formula; space group; system; theory; remark; result
gaseous SiClI; -; name: chloroiodosilylene; PBE0-D3(BJ)//ωB97X-D3(BJ); not checked against measurements; "VEA 1.34 eV; electron affinity (adiabatic) 1.61 eV; anion VDE 1.76 eV"
normal-density amorphous SiO2 generated by bond switching; -; one CH4 molecule, at the migration bottleneck of one glass model, inside a ring with 7 Si and 7 O members, centred 2.22 Å from the nearest atom before gas insertion, tightest contact 2.11 Å from guest H to host O; r2SCAN+rVV10; "not checked against measurements; the glass is a bond-switching model"; "activation energy for permeation, from the gas phase to the top of the easiest path through the glass 1.71 eV; diffusion energy barrier ΔE_diff (top of the easiest pathway through the glass, with the lowest-energy site as zero) 2.04 eV; change in the permeation barrier due to zero-point motion 0.17 eV"
cubic diamond (C); -; Ba substitutional; r2SCAN with HSE06 band edges; "not converged with the cell's size; an unsure finite-size correction; the host's gap may be too narrow"; "(+2/+1) level relative to the valence band maximum 1.48 eV; (+2/+1) level's depth below the conduction band minimum 3.82 eV"
Ag; Fm-3m; free-standing 1.42 nm thick (111) film, 6 atomic layers, 300 K, current along [10-1]; RPBE on rescaled r2SCAN geometries; not checked against measurements; "ballistic-limit G/W (chemical potential shift Δμ = -0.2 eV) 15.8 G₀/nm; ballistic-limit G/W (chemical potential shift Δμ = -0.1 eV) 16.2 G₀/nm; ballistic-limit G/W (chemical potential shift Δμ = +0.1 eV) 16.5 G₀/nm; ballistic-limit G/W (chemical potential shift Δμ = +0.2 eV) 16.5 G₀/nm"